Q: What does r2SCAN + spin-orbit coupling give for spinel Cr2ZnO4?
A: The magnetic anisotropy constant is 0.086 MJ/m³ and the magnetic anisotropy energy is 0.019 meV per magnetic atom.

Task: estimate the r2SCAN + spin-orbit coupling result for CuCo2Hf2 (Immm).
Answer: magnetic anisotropy constant 0.015 MJ/m³ and magnetic anisotropy energy 0.0036 meV per magnetic atom

Task: estimate the r2SCAN + spin-orbit coupling result for Ir2Co (Cmcm).
Answer: magnetic anisotropy constant 0.56 MJ/m³ and magnetic anisotropy energy 0.14 meV per magnetic atom

Q: What does r2SCAN + spin-orbit coupling give for Al5Co6Hf (Cmmm)?
A: The magnetic anisotropy constant is 0.10 MJ/m³ and the magnetic anisotropy energy is 0.016 meV per magnetic atom.

Q: What does r2SCAN + spin-orbit coupling give for FeMnGe (P-3m1)?
A: The magnetic anisotropy constant is -0.12 MJ/m³ and the magnetic anisotropy energy is -0.015 meV per magnetic atom.

Q: What does r2SCAN + spin-orbit coupling give for Y2CoSe (Cmcm)?
A: The magnetic anisotropy constant is 0.045 MJ/m³ and the magnetic anisotropy energy is 0.025 meV per magnetic atom.

Task: estimate the r2SCAN + spin-orbit coupling result for MnFe (Imma).
Answer: magnetic anisotropy constant 0.071 MJ/m³ and magnetic anisotropy energy 0.0057 meV per magnetic atom

Task: estimate the r2SCAN + spin-orbit coupling result for hexagonal Laves phase Be2V.
Answer: magnetic anisotropy constant -0.079 MJ/m³ and magnetic anisotropy energy -0.014 meV per magnetic atom

Task: estimate the r2SCAN + spin-orbit coupling result for FeSc3 (Immm).
Answer: magnetic anisotropy constant 0.19 MJ/m³ and magnetic anisotropy energy 0.099 meV per magnetic atom

Task: estimate the r2SCAN + spin-orbit coupling result for FeNb4P (P4/mcc).
Answer: magnetic anisotropy constant -0.62 MJ/m³ and magnetic anisotropy energy -0.37 meV per magnetic atom

Q: What does r2SCAN + spin-orbit coupling give for MnScSi (P4/nmm)?
A: The magnetic anisotropy constant is 0.087 MJ/m³ and the magnetic anisotropy energy is 0.027 meV per magnetic atom.

Q: What does r2SCAN + spin-orbit coupling give for Zn4Pd5Ni (P4/mmm)?
A: The magnetic anisotropy constant is -0.27 MJ/m³ and the magnetic anisotropy energy is -0.23 meV per magnetic atom.

Task: estimate the r2SCAN + spin-orbit coupling result for Ni16Mn6Si7 (Fm-3m).
Answer: magnetic anisotropy constant -0.34 MJ/m³ and magnetic anisotropy energy -0.12 meV per magnetic atom

Task: estimate the r2SCAN + spin-orbit coupling result for AgPtPd14 (Amm2).
Answer: magnetic anisotropy constant 0.98 MJ/m³, magnetic anisotropy energy 0.099 meV per magnetic atom, magnetic anisotropy field 9.0 T, magnetic hardness parameter 4.05 and bound on the energy product 15 kJ/m³

Task: estimate the r2SCAN + spin-orbit coupling result for AlFe14Mo (Cmmm).
Answer: magnetic anisotropy constant 0.37 MJ/m³, magnetic anisotropy energy 0.032 meV per magnetic atom, magnetic anisotropy field 0.44 T, magnetic hardness parameter 0.33 and bound on the energy product 582 kJ/m³

Task: estimate the r2SCAN + spin-orbit coupling result for NiAs-type CrSb.
Answer: magnetic anisotropy constant 1.88 MJ/m³ and magnetic anisotropy energy 0.49 meV per magnetic atom